{"compound": "orthorhombic LiCuCO3", "space_group": "Ibca, no. 73", "method": "r2SCAN shifted to the HSE06 gap", "refractive index for 589 nm light polarised parallel to the a-axis": 1.93, "refractive index n along [010] at λ = 589 nm": 1.94, "refractive index nc at 589 nm": 1.84}
{"compound": "orthorhombic metaboric acid (H3B3O6)", "method": "r2SCAN+rVV10 shifted to the HSE06 gap", "refractive index for 589 nm light polarised parallel to the a-axis": 1.56, "refractive index n along [010] at λ = 589 nm": 1.42, "refractive index nc at 589 nm": 1.56, "lab value": "refractive index 1.503 (orthorhombic, HBO2-III, at 589 nm, middle principal value)"}
{"compound": "monoclinic RbAgHfSeS2", "space_group": "P2_1/m, no. 11", "method": "r2SCAN+rVV10 shifted to the HSE06 gap", "refractive index at 589 nm for light polarized at 21° to a": 2.54, "principal refractive index at 589 nm (axis inclined 42° to c)": 2.77, "refractive index n along [010] at λ = 589 nm": 2.91}
{"compound": "tetragonal Rb3ZnH5 (rubidium zinc hydride)", "space_group": "I4/mcm, no. 140", "method": "r2SCAN shifted to the HSE06 gap", "ordinary refractive index at 589 nm": 1.72, "refractive index nc at 589 nm": 1.74}
{"compound": "Cu2BeGeTe4", "space_group": "I-4", "method": "r2SCAN+rVV10 shifted to the HSE06 gap", "ordinary refractive index at 589 nm": 2.97, "refractive index nc at 589 nm": 2.89}
{"compound": "rhombohedral Sr2NCl", "space_group": "R-3m, no. 166", "method": "r2SCAN shifted to the HSE06 gap", "ordinary refractive index at 589 nm": 2.15, "refractive index nc at 589 nm": 2.16}
{"compound": "orthorhombic U(PO4)(OH)", "space_group": "Cmce, no. 64", "method": "r2SCAN+U shifted to the HSE06 gap", "refractive index for 589 nm light polarised parallel to the a-axis": 1.76, "refractive index n along [010] at λ = 589 nm": 1.82, "refractive index nc at 589 nm": 1.82}
{"compound": "trigonal SrIrTeO6", "space_group": "P312, no. 149", "method": "r2SCAN shifted to the HSE06 gap", "ordinary refractive index at 589 nm": 2.08, "refractive index nc at 589 nm": 2.07}
{"compound": "monoclinic Gd4Si3S12", "space_group": "P2_1/c, no. 14", "method": "r2SCAN shifted to the HSE06 gap", "refractive index n along [010] at λ = 589 nm": 2.37, "refractive index at 589 nm for light polarized at 39° to a": 2.37, "principal refractive index at 589 nm (axis inclined 18° to c)": 2.40}
{"compound": "tetragonal BeGeSb2", "space_group": "I-42d, no. 122", "method": "r2SCAN+rVV10 shifted to the HSE06 gap", "ordinary refractive index at 589 nm": 4.72, "refractive index nc at 589 nm": 4.27}
{"compound": "triclinic C15H9BrCl2O", "space_group": "P-1, no. 2", "method": "r2SCAN+rVV10 shifted to the HSE06 gap", "refractive index at 589 nm for light polarized at 19° to b": 1.64, "refractive index at 589 nm for light polarized at 20° to a": 1.97, "principal refractive index at 589 nm (axis inclined 33° to c)": 2.57}
{"compound": "orthorhombic Ag2SiTe3", "space_group": "Cmc2_1, no. 36", "method": "r2SCAN+rVV10 shifted to the HSE06 gap", "refractive index for 589 nm light polarised parallel to the a-axis": 3.57, "refractive index n along [010] at λ = 589 nm": 3.51, "refractive index nc at 589 nm": 2.90}